Compound; Case; Method; Remark; Result
GaP (F-43m) with Si on 3.12% of the Ga sites (7.7×10²⁰ cm⁻³); periodic array of neutral dopants, at the undoped r2SCAN lattice, no spin-orbit coupling; TASK on r2SCAN geometries; not checked against measurements; "height of the L valley above the bottom of the conduction band in the pure host 0.232 eV; conduction valley shift (EL − Ec)_doped − (EL − Ec)_undoped 0.073 eV; conduction band energy at the Γ point with respect to the CBM in the pristine host 0.797 eV; Gamma-valley energy shift with respect to the CB edge due to doping 0.083 eV"
calcium-doped GaAs (F-43m) with a dopant concentration of 6.9×10²⁰ atoms/cm³ (3.12% of the gallium replaced); periodic charge-neutral doping, pristine r2SCAN lattice constants, SOC not included; r2SCAN meta-GGA; not checked against measurements; "height of the L valley above the bottom of the conduction band in the pure host 0.409 eV; conduction valley shift (EL − Ec)_doped − (EL − Ec)_undoped 0.014 eV"
SiGe:V (F-43m, [V] = 1.5×10²¹ cm⁻³, 6.25% of the Si sublattice); ordered alloy supercell, periodic charge-neutral doping, pristine r2SCAN lattice constants, SOC not included; HSE06 on r2SCAN geometries; "not checked against measurements; its carriers are neither clearly free nor bound"; height of the L valley above the bottom of the conduction band in the pure host 0.426 eV
antimony-doped GaAs (F-43m) with a dopant concentration of 6.9×10²⁰ atoms/cm³ (3.12% of the arsenic replaced); periodic charge-neutral doping, pristine r2SCAN lattice constants, SOC not included; HSE06 on r2SCAN geometries; not checked against measurements; "height of the L valley above the bottom of the conduction band in the pure host 0.411 eV; conduction valley shift (EL − Ec)_doped − (EL − Ec)_undoped -0.014 eV"
silicon-doped AlSb (F-43m) with a dopant concentration of 2.7×10²⁰ atoms/cm³ (1.56% of the aluminum replaced); periodically repeated neutral impurity, at the pure host's r2SCAN+rVV10 lattice constants, SOC not included; LAK on r2SCAN geometries; not checked against measurements; "height of the L valley above the bottom of the conduction band in the pure host 0.216 eV; conduction band energy at the Γ point with respect to the CBM in the pristine host 0.706 eV"
zinc-doped SiGe (F-43m) with a dopant concentration of 7.3×10²⁰ atoms/cm³ (3.12% of the germanium replaced); ordered alloy supercell, periodic charge-neutral doping, pristine r2SCAN lattice constants, SOC not included; TASK on r2SCAN geometries; not checked against measurements; "height of the L valley above the bottom of the conduction band in the pure host 0.541 eV; conduction valley shift (EL − Ec)_doped − (EL − Ec)_undoped 0.012 eV"
beryllium-doped SiGe (F-43m) with a dopant concentration of 3.7×10²⁰ atoms/cm³ (1.56% of the silicon replaced); ordered alloy supercell, periodic charge-neutral doping, pristine r2SCAN lattice constants, SOC not included; TASK on r2SCAN geometries; not checked against measurements; "height of the L valley above the bottom of the conduction band in the pure host 0.541 eV; conduction valley shift (EL − Ec)_doped − (EL − Ec)_undoped -0.007 eV"